Simulation summary

Q: What does r²SCAN+rVV10 give for the (0001) surface of Na₂Sr₂Th₃N₆ (space group No. 166) (atoms: as cut)?
A: The ionization potential (semilocal DFT) is 1.67 eV and the electron affinity χ from a semilocal functional is 0.17 eV.

Task: estimate the HSE06 result for Na₂Li₂Sr₂CaSi₂N₆ (space group No. 8).
Answer: calculated minimum direct energy gap 3.47 eV and calculated band gap with SOC 3.08 eV

Task: estimate the r2SCAN result for the (1 1 2) surface of Pt₅Al₂ (space group No. 72).
Answer: r2SCAN E_ads(H₂O, molecular) -0.92 eV

Task: estimate the r2SCAN result for the (1 0 0) surface of BaLaPt₄ (space group No. 216) (a different cut).
Answer: surface energy 1.15 J m-2

Task: estimate the rev-vdW-DF2 result for NaPtAsSeS (space group No. 4).
Answer: volume 23.3 Å³/atom

Task: estimate the r2SCAN result for the (1 5 0) surface of Sc₂BO (space group No. 63).
Answer: WF 3.69 eV

Q: What does r2SCAN give for the (0 1 2) surface of SrRuIn₄ (space group No. 51)?
A: The surface energy is 0.84 J m-2.

Task: estimate the r²SCAN+U+rVV10 result for the (0 1 -2) surface of Mo₂O₅F₂ (space group No. 1) (remark: may be polar).
Answer: surface energy 0.36 J m-2

Task: estimate the HSE06 result for La₃ThW₆O₂₄ (space group No. 2).
Answer: calculated band gap with SOC 2.23 eV, density 6.92 g cm⁻³ and E_hull (compound itself excluded from the hull) 31 meV per atom

Task: estimate the r²SCAN+rVV10 result for Ag₅Hf₂F₁₃ (space group No. 2).
Answer: shear modulus 21 GPa and Young's modulus E 57 GPa

Q: What does r2SCAN give for Na₃SbO₃ (space group No. 217)?
A: The volume is 15.1 Å³/atom.

Q: What does r²SCAN+U give for FeOF (iron oxyfluoride) (space group No. 26)?
A: The density is 4.18 g cm⁻³ and the E_hull (compound itself excluded from the hull) is 67 meV per atom.
In experiments on FeOF (rutile, P42/mnm), the density is 4.53 g/cm³ (directly observed density).